DFT results

formula  space group  case  functional  result
Ba5Se3H2F10  P1, triclinic  -  HSE06  calculated least direct gap 2.39 eV
B3O4Cl  P2_1, monoclinic  NSP calculation  r²SCAN+rVV10  shear modulus 25 GPa; Young's modulus 58.1 GPa